First-principles data

compound	space group	system	theory	remark	result
hexagonal AgAl$_2$AuO$_4$	P-6m2	pressurized to 2.5 GPa	PBEsol	-	lowest Γ-point phonon frequency excluding acoustic modes (imaginary reported as negative) 59.07 cm^-1; isotropic average of the lattice thermal conductivity tensor at 300 K 40.99 W/mK; κ$_L$ (⊥ c, 300 K) 47.89 W/mK; lattice thermal conductivity parallel to c (300 K) 27.19 W/mK; average lattice thermal conductivity of the isotopically pure crystal at 300 K 41.27 W/mK
monoclinic F$_6$HfMg	C2/m	-	AK13	doubtful	CBM effective mass 8.09 mₑ
tetragonal AlC$_2$Hf	P4/mmm	-	PBEsol	-	elastic stiffness coefficient c$_{13}$ 113.3 GPa; elastic stiffness coefficient c$_{33}$ 374.4 GPa; elastic stiffness coefficient c$_{44}$ 86.43 GPa; Voigt-Reuss-Hill Poisson ratio ν$_{VRH}$ 0.272; longitudinal wave velocity of the polycrystalline aggregate 6.557 km/s; transverse sound velocity v$_t$ of the polycrystalline aggregate 3.672 km/s
orthorhombic AlFe$_2$Zr$_2$	Immm	-1.5% [100] uniaxial strain	r2SCAN	-	length of lattice vector a 4.018 Å; b-axis lattice constant 5.174 Å; c 7.718 Å; density 6.646 g/cm³; avg. NN distance r$_{NN}$ 2.431 Å; shortest Al–X distance (X in the first shell) 2.526 Å
monoclinic Al$_2$BNP$_2$	Cm	-	MACE-MPA-0 (machine-learned potential)	-	ΔE$_f$ -0.6 eV per atom
tetragonal Cs$_2$MgPbS$_4$	I-42m	-	r2SCAN	-	CBM effective mass 0.64 mₑ
orthorhombic Ba$_2$Cu$_2$In	Immm	-	PBEsol	-	compression modulus 37 GPa
tetragonal Co$_3$Fe$_2$Mn	P4/mmm	-2.4% (110) biaxial strain	PBEsol+DMFT	-	largest local d moment surviving at long times in the paramagnet 3.267 μB; maximum instantaneous local moment of a d shell 3.490 μB
monoclinic BrH$_4$IK$_6$	C2/m	-	HSE06	-	lowest Γ-point phonon frequency excluding acoustic modes (imaginary reported as negative) 42.65 cm^-1
tetragonal Be$_2$SeTe	I-42d	+2.25% (100) biaxial strain	PBEsol	-	lowest Γ-point phonon frequency excluding acoustic modes (imaginary reported as negative) 108.6 cm^-1; mean high-frequency relative permittivity 6.926; orientationally averaged refractive index in the long-wavelength limit 2.632
GaAl4P4N	P1	-	r2SCAN	-	density 2.910 g/cm³; avg. NN distance r$_{NN}$ 2.149 Å; length of lattice vector a 5.249 Å; b-axis lattice constant 6.417 Å; c 6.417 Å; mean P–neighbor distance (4 nearest neighbors) 2.361 Å
GdSnN	P4/nmm	-	optB86b-vdW+U	-	magnetization M 2.2 μ_B/atom